Crystal & Symmetry & System & Method & Remark & Result \\
\hline
gas-phase dissociative ionization e⁻ + SiCl2(NHMe2) → SiCl(NHMe2) + Cl⁺ + 2 e⁻ & - & - & r2SCAN-D4//ωB97X-D3(BJ) & not checked against measurements & thermochemical threshold E$_{th}$(0 K) 17.42 eV \\
dissociation of adsorbed SiH$_2$N(CH$_3$)$_2$ into SiHN(CH$_3$)$_2$* and H* on Si-terminated Mo$_5$Si$_3$(110) & - & - & harmonic transition-state theory on rev-vdW-DF2 & this method missed its lab check on barriers; the barrier may be too low, as DFT didn't follow the whole path & log10 k$_f$(200 °C) in s⁻¹ 6.0; log10 k$_f$(300 °C) in s⁻¹ 7.3; log10 k$_f$(400 °C) in s⁻¹ 8.2; log10(k$_{rev}$/s⁻¹) at 300 °C, per site at unit coverages 5.4 \\
InAl$_7$N$_8$ & Cm, monoclinic & Ni replacing Al, ordered alloy, Wyckoff position 2a, coordinated by 4 N at an average distance of 1.91 Å & HSE & - & minimum Ni–N interatomic distance in charge state +1 1.89 Å; nickel displacement from the lattice site in the +1 charge state 0.02 Å; minimum Ni–N interatomic distance in charge state 0 1.93 Å; nickel displacement from the lattice site in the 0 charge state 0.01 Å; minimum Ni–N interatomic distance in charge state -1 2.02 Å; nickel displacement from the lattice site in the -1 charge state 0.03 Å \\
gas-phase dissociative ionization e⁻ + Ga(CH2tBu)Cl2 → Ga(CH2tBu)Cl + Cl⁺ + 2 e⁻ & - & - & PBE0-D3(BJ)//ωB97X-D3(BJ) & not checked against measurements & thermochemical threshold E$_{th}$(0 K) 17.27 eV \\
the gas-phase dissociative ionization e⁻ + VO(OiPr)2 → V(OiPr)2⁺ + O + 2 e⁻ & - & - & ωB97M-V//ωB97X-D3(BJ) & not checked against measurements & thermochemical threshold E$_{th}$(0 K) 12.67 eV \\
Zn/Si co-substituted wurtzite Al$_{0.75}$Sc$_{0.25}$N with cation-site fractions of 4.17% Zn and 4.17% Si & - & fully relaxed Al$_{32}$Sc$_{12}$Si$_2$Zn$_2$N$_{48}$ supercell, one special quasi-random structure & HSE & - & static dielectric constant perpendicular to c at fixed strain 9.08; static dielectric constant parallel to c at constant strain, ε$_∥$^S 12.10 \\
amorphous InZnO_x (In/Zn = 5/1) & - & In atom (neighbours O at 2.13, 2.14, 2.17, 2.22, 2.26 and 2.27 Å; nearest metal In at 3.14 Å; 3.04 Å from the defect) at interstitial H (charge 0; as H on metal; nearest metals Zn at 1.9 Å, Zn at 2.8 Å, Zn at 3.0 Å, In at 3.0 Å and In at 3.1 Å) & r²SCAN & a learned potential made the glass; this method's Ga and In couplings were 30 to 70% too small in two measured radicals; the isotropic part lacks core polarization; this form is never the stable one in HSE06 & ¹¹⁵In isotropic hyperfine coupling constant -42.7 MHz; principal hyperfine parameter A$_{ii}$ of ¹¹⁵In (smallest in magnitude) -41.8 MHz; A$_{mid}$(¹¹⁵In) (hyperfine principal value of intermediate magnitude) -42.5 MHz; principal hyperfine parameter A$_{ii}$ of ¹¹⁵In (largest in magnitude) -43.8 MHz \\
bare Si(100), with buckled dimers (p(2×2)) & - & band of the antisymmetric C-H stretch of CH3 bonded to N (the lower in wavenumber of 2 such; one mode per cell) at the reacting site after the step Hf(NEtMe)4 → Hf(NEtMe)3* + NEtMe*, 1.2 nm² cell & GGA-PBEsol & the product may have lower forms & band position (harmonic approximation) 2926 cm⁻¹ \\
amorphous GaZnO_x (Ga/Zn = 5/1) & - & Ga atom (bonded to 4 O; 3.20 Å from the defect) at an O vacancy holding two H (charge 0; as two H on metals; the missing O was bonded to 2 Ga and 2 Zn; nearest metals Zn at 1.8 Å, Ga at 2.0 Å, Ga at 2.1 Å, Zn at 2.3 Å and Ga at 3.3 Å) & r²SCAN & not checked against measurements; a learned potential made the glass; with the core hole its sign may differ & initial-state ΔBE(Ga 1s) vs. the Ga mean in the defect-free film -0.27 eV; initial-state chemical shift of the Ga 1s XPS binding energy from the same atom's defect-free value 0.11 eV \\
monoclinic HfO$_2$ & - & Mo in an interstitial position, charge -3, spin 1/2, about C1 symmetry, nucleus: Hf with 7 O at 2.10 to 2.28 Å and 1 Mo at 2.55 Å, 2.55 Å from the atom with the most spin & HSE & hardly checked against measurements for such a metal; this charge is never the stable one; the orbital term is left out, and may be large; the isotropic part lacks core polarization & isotropic hyperfine coupling constant of ¹⁷⁷Hf 41.0 MHz; ¹⁷⁷Hf anisotropic hyperfine parameter b (A∥ = a + 2b) 6.29 MHz \\
gas-phase ion-pair formation e⁻ + Ti(NH2)2(NMe2)2 → Ti(NH2)(NMe2)2⁺ + NH2⁻ + e⁻ & - & - & ωB97M-V//ωB97X-D3(BJ) & not checked against measurements & thermochemical threshold E$_{th}$(0 K) 8.93 eV \\
isolated neutral Zn–La atom pair & - & lowest-energy state found, with respect to the isolated atoms & scalar-relativistic CCSD(T) & not checked against measurements; less sure, as one determinant describes the pair poorly & interatomic potential at 2 Å 4.074 eV; interatomic potential at 2.2 Å 1.856 eV \\
SiHCH3* → SiCH3* + H* on Si-terminated TiSi(210) (b < c < a) & - & - & rev-vdW-DF2 & this method missed its lab check & barrier height from the adsorbed reactant to the transition state 0.61 eV \\
dissociation of adsorbed CHOH into COH* and H* on Al-terminated θ-CuAl$_2$(001) & - & - & rev-vdW-DF2 & - & stretched C-H bond length in the TS geometry (bond breaking) 2.02 Å; magnitude of the imaginary frequency at the transition state in the rigid-slab approximation 550 cm⁻¹; net Bader charge of the adsorbate at the transition state -1.79 e; ZPE correction to E$_a$,fwd -0.17 eV \\
the reaction COOH* → CO2* + H* on N/Ti-terminated TiN(100) & - & - & harmonic transition-state theory on rev-vdW-DF2 & this method missed its lab check on barriers & log10 k$_f$(200 °C) in s⁻¹ 3.0; log10 k$_f$(300 °C) in s⁻¹ 4.5; log10 k$_f$(400 °C) in s⁻¹ 5.6; log10(k$_{rev}$/s⁻¹) at 300 °C, per site at unit coverages 4.2 \\
hexagonal La2O3 & P-3m1 & Cd on La's site, with the pure elements as reservoirs & r2SCAN with HSE06 band edges & not checked against measurements & defect formation energy E^f for a mid-gap Fermi level 6.26 eV; lowest-formation-energy charge state at midgap -1 e \\
AlN & - & Hf replacing Al, defect charge of +1 & r²SCAN & - & Hf self-force constant along the softest principal axis 27.8 eV/Å²; middle eigenvalue of the on-site force-constant matrix of Hf 35.5 eV/Å²; on-site force constant of Hf along the stiffest direction 35.5 eV/Å² \\
gas-phase dissociative electron attachment e⁻ + SiCpMe → SiMe⁻ + Cp & - & - & r2SCAN-D4//ωB97X-D3(BJ) & not checked against measurements & thermochemical threshold E$_{th}$(0 K) 1.92 eV \\
clean (110) surface of molybdenum & - & reaction AlEt3 → C6H14Al* + H* (by C-H scission; AlEt3 = triethylaluminium) at a full inhibitor layer of butanethiol (bound by BuSH → C4H9S* + ½ H2; 5.9 per nm²), cell footprint 1.54 nm², gas pressure set to 10 Pa & transition-state theory on r2SCAN+rVV10 & not checked against measurements; a structure isn't fully relaxed; from a constrained structure, not a true saddle; the final products' energy is unknown; the inhibitors move aside, over an unknown barrier; with estimated vibrations & lg(r$_{net}$ / s⁻¹) per site, competing pathways excluded, T = 150 °C -31.9; lg(r$_{net}$ / s⁻¹) per site, competing pathways excluded, T = 250 °C -26.4; lg(r$_{net}$ / s⁻¹) per site, competing pathways excluded, T = 350 °C -22.6 \\
alpha-quartz SiO2 & P3221 & interstitial As & r²SCAN & the spin is unsure; a lower state may be missing & no. of unpaired electrons for defect charge +3 0.0; no. of unpaired electrons for defect charge +2 1; no. of unpaired electrons for defect charge 0 1; no. of unpaired electrons for defect charge -1 0.0; no. of unpaired electrons for defect charge -2 1; no. of unpaired electrons for defect charge -3 0.0 \\
SiC & P6$_3$mc, hexagonal & Al substituting for C at the (0001) stacking fault, (4,1) in Zhdanov notation,, 4H structure, Zhdanov symbol written toward the silicon face, -1 charge state, energy zero at its cubic site in the bulk on the lower-energy side of the polar stacking fault & PBEsol on rescaled r2SCAN geometries (VASP) & not checked against measurements; uncertain by about 0.005 eV from the potential step across the fault & segregation energy E$_{seg}$ (negative if favorable) in locally cubic stacking, 0.3 Å from the fault center on the anion-face side -0.052 eV; E$_{site}$ at d = 2.2 Å from the fault center (cation-face side, cubic layer) -0.145 eV \\
Ru(0001) surface covered by disordered RuO$_2$ with 3.8 OH/nm² (Ru native-oxide model) & - & reaction AcOH → OAc* + H* (by O-H scission; AcOH = acetic acid), cell footprint 1.57 nm², gas pressure set to 10 Pa & transition-state theory on optB88-vdW//r2SCAN+rVV10 & r2SCAN+rVV10 missed its lab check on sticking probabilities; a lower path may exist; its electronic state is in doubt; one patch of a glass that a learned potential made; the saddle may be that of another motion; with estimated vibrations & decadic logarithm of the rate coefficient in s⁻¹ for reaction out of the adsorbed state at 250 °C 8.1 \\
the reaction SiH3OH* → SiH3* + OH* on Ru(10-15) & - & - & RPBE//rev-vdW-DF2 & it probably has a faster way to split; only an estimate, as no saddle converged; a reactant or product has no intact minimum & transition-state energy referenced to the vapor-phase reactant -0.78 eV \\
an isolated pair of neutral Ar and Zn atoms & - & lowest electronic state found, relative to the separate atoms & scalar-relativistic CCSD(T) & not checked against measurements & interatomic potential at 3 Å 0.164 eV; interatomic potential at 3.25 Å 0.078 eV; interatomic potential at 3.5 Å 0.035 eV \\